1. Ba4Mo3O10 (space group I4/mmm): DFT (r2SCAN) ρ 6.81 g/cm3, E_compound − E_competing phases 2 meV/atom, cohesive energy per atom 5.81 eV per atom, Fermi-level density of states 0.29 per eV per atom